Ni7Sn8 (P2/m, no. 10); r2SCAN meta-GGA; unit-cell edge length a: 5.177 Å; unit-cell edge length b: 4.069 Å; cell length c: 12.34 Å
Ge2STe, freestanding sheet; DFT (PBEsol); unit-cell edge length a: 3.962 Å; unit-cell edge length b: 4.220 Å; nearest-neighbor distance averaged over all atoms: 2.500 Å; geometric thickness (center to center of the outermost atoms): 2.694 Å; mean bond length at the S site for 3-fold coordination: 2.482 Å
NNb8 (P42/mnm, no. 136), S atom occupying a N lattice site, 1/4 substitution; r2SCAN meta-GGA; unit-cell edge length a: 9.648 Å; cell length c: 3.301 Å; mean dopant-site bond length (CN = 6): 2.359 Å; relative change in mean atomic volume: 2.109 %
CGe4Si4Sn (I-4m2, no. 119); r2SCAN meta-GGA; unit-cell edge length a: 3.815 Å; cell length c: 27.43 Å
palmierite-type Ba3Nb2O8, Bi atom occupying a Nb lattice site, 1/4 substitution; HSE06 hybrid DFT; unit-cell edge length a: 6.138 Å; cell length c: 21.26 Å; mean dopant-site bond length (CN = 4): 1.971 Å; relative change in mean atomic volume: 1.660 %
Ag2AuSe4Si (I-42m, no. 121); r2SCAN meta-GGA; unit-cell edge length a: 5.835 Å; cell length c: 11.68 Å; mass density: 6.318 g/cm3; nearest-neighbor distance averaged over all atoms: 2.412 Å; smallest interatomic separation: 2.289 Å
AlAsSZn (Cm, no. 8); DFT (PBEsol); unit-cell edge length a: 6.793 Å; unit-cell edge length b: 3.922 Å; cell length c: 6.730 Å; mass density: 3.921 g/cm3; nearest-neighbor distance averaged over all atoms: 2.356 Å; mean bond length at the As site for 4-fold coordination: 2.411 Å
Ba2I6KTl (R3, no. 146), Cs atom occupying a Ba lattice site (site 1 of 2), 1/8 substitution; HSE06 hybrid DFT; unit-cell edge length a: 8.851 Å; cell length c: 23.56 Å; mean dopant-site bond length (CN = 6): 3.834 Å; relative change in mean atomic volume: 0.219 %
Zr2NiSi2 (C2/m); r2SCAN meta-GGA; unit-cell edge length a: 9.817 Å; unit-cell edge length b: 3.884 Å; cell length c: 9.503 Å; mass density: 6.171 g/cm3; nearest-neighbor distance averaged over all atoms: 2.480 Å; lattice angle β of the conventional cell: 118.0 °
Y5Ru2O12 (C2/m), Fe substituting for Ru, 1 in 4; HSE06 hybrid DFT; unit-cell edge length a: 12.21 Å; unit-cell edge length b: 5.789 Å; cell length c: 7.269 Å; mean dopant-site bond length (CN = 6): 1.932 Å; relative change in mean atomic volume: -0.592 %
Mo2STe7V2 (P3m1, no. 156), Ta atom occupying a vanadium lattice site (6-fold site), 1/6 substitution; rVV10; unit-cell edge length a: 3.586 Å; cell length c: 27.67 Å; mean dopant-site bond length (CN = 6): 2.797 Å; relative change in mean atomic volume: 0.714 %
thortveitite-type Ge2O7Sc2, Cu atom occupying a Ge lattice site, x_Cu = 25%; HSE06 hybrid DFT; unit-cell edge length a: 6.455 Å; unit-cell edge length b: 8.817 Å; cell length c: 4.934 Å; mean dopant-site bond length (CN = 4): 1.804 Å; relative change in mean atomic volume: 0.028 %
Fe3O4 (I41/amd, no. 141); r2SCAN meta-GGA; unit-cell edge length a: 5.976 Å; cell length c: 8.450 Å
Ge2HfTa2Zr (I4mm, no. 107), Nb atom occupying a Ta lattice site, 1/10 substitution; r2SCAN meta-GGA; unit-cell edge length a: 3.862 Å; cell length c: 14.82 Å; mean dopant-site bond length (CN = 8): 2.757 Å; relative change in mean atomic volume: 0.018 %
Na2PSe3 (Cmce, no. 64), Si atom occupying a P lattice site, 1/4 substitution; DFT (PBEsol); unit-cell edge length a: 11.68 Å; unit-cell edge length b: 13.25 Å; cell length c: 7.906 Å; mean dopant-site bond length (CN = 4): 2.262 Å; relative change in mean atomic volume: 0.243 %
Ca2Cu4Si3Zn (P-4m2, no. 115); r2SCAN meta-GGA; unit-cell edge length a: 4.063 Å; cell length c: 9.859 Å
MgO8Zn7 (R3m, no. 160), Sn atom occupying a Zn lattice site (site 4 of 7), 1/21 substitution; r2SCAN meta-GGA; unit-cell edge length a: 3.235 Å; cell length c: 63.72 Å; mean dopant-site bond length (CN = 4): 2.202 Å; relative change in mean atomic volume: 1.990 %
Y6Bi2Sb3Te (P-1), In substituting for Sb (site 1 of 2), 1 in 9; r2SCAN meta-GGA; unit-cell edge length a: 4.414 Å; unit-cell edge length b: 8.842 Å; cell length c: 9.879 Å; mean dopant-site bond length (CN = 6): 3.051 Å; relative change in mean atomic volume: 0.285 %
AsBaGaRh2 (I4mm, no. 107), P atom occupying an As lattice site, 1/5 substitution; r2SCAN meta-GGA; unit-cell edge length a: 4.179 Å; cell length c: 12.15 Å; mean dopant-site bond length (CN = 4): 2.302 Å; relative change in mean atomic volume: -0.633 %
ZrRh3B (Pm-3m), Pd substituting for Rh, 1 in 24; r2SCAN meta-GGA; unit-cell edge length a: 4.114 Å; mean dopant-site bond length (CN = 2): 2.072 Å; relative change in mean atomic volume: 0.313 %
Ge3N8Si3 (R3, no. 146); r2SCAN meta-GGA; unit-cell edge length a: 9.365 Å; cell length c: 5.750 Å
AlHf3N2 (P63/mmc, no. 194), Ge atom occupying an Al lattice site, 1/8 substitution; r2SCAN meta-GGA; unit-cell edge length a: 3.169 Å; cell length c: 19.58 Å; mean dopant-site bond length (CN = 12): 3.023 Å; relative change in mean atomic volume: -0.369 %
CaV2O5 (Pmmn), Mn substituting for V, 1 in 8; r2SCAN meta-GGA; unit-cell edge length a: 3.580 Å; unit-cell edge length b: 11.30 Å; cell length c: 4.888 Å; average distance from the dopant site to its nearest neighbor: 1.717 Å; relative change in mean atomic volume: -0.694 %
BaLaSi2 (Cmcm, no. 63); r2SCAN meta-GGA; unit-cell edge length a: 4.660 Å; unit-cell edge length b: 14.86 Å; cell length c: 6.756 Å; mass density: 4.718 g/cm3; nearest-neighbor distance averaged over all atoms: 2.880 Å; mean bond length at the Si site for 2-fold coordination: 2.454 Å
WC-type TeZr, Ca atom occupying a Zr lattice site, 1/18 substitution; r2SCAN meta-GGA; unit-cell edge length a: 3.826 Å; cell length c: 3.880 Å; mean dopant-site bond length (CN = 6): 2.992 Å; relative change in mean atomic volume: 1.349 %
CuPd5Sn2 (Pbam, no. 55); r2SCAN meta-GGA; unit-cell edge length a: 5.603 Å; unit-cell edge length b: 11.14 Å; cell length c: 4.025 Å
MgS5SeZn5 (P3m1, no. 156); r2SCAN meta-GGA; unit-cell edge length a: 3.871 Å; cell length c: 19.02 Å
B-type O3Sc2 (C2/m, no. 12), P atom occupying an O lattice site (site 3 of 5), 1/27 substitution; HSE06 hybrid DFT; unit-cell edge length a: 13.46 Å; unit-cell edge length b: 3.199 Å; cell length c: 8.044 Å; relative change in mean atomic volume: 2.984 %
W2Ag2CuAl3 (P4mm); r2SCAN meta-GGA; unit-cell edge length a: 3.800 Å; cell length c: 8.392 Å
AgCaZn4 (F-43m, no. 216), Sc atom occupying a Ca lattice site, 1/4 substitution; r2SCAN meta-GGA; unit-cell edge length a: 7.376 Å; mean dopant-site bond length (CN = 16): 3.029 Å; relative change in mean atomic volume: -1.782 %
wurtzite-stannite CdCu2S4Sn, P atom occupying a S lattice site (site 2 of 3), x_P = 12.5%; r2SCAN meta-GGA; unit-cell edge length a: 7.787 Å; unit-cell edge length b: 6.735 Å; cell length c: 6.472 Å; mean dopant-site bond length (CN = 4): 2.359 Å; relative change in mean atomic volume: 0.048 %
Ta5Ti5W2 (C2/m, no. 12); r2SCAN meta-GGA; unit-cell edge length a: 13.77 Å; unit-cell edge length b: 4.579 Å; cell length c: 7.952 Å